crystal, symmetry, system, theory, work function Φ [eV]
In2Sn, P-3m1, (10-13) surface, r2SCAN+rVV10, 4.05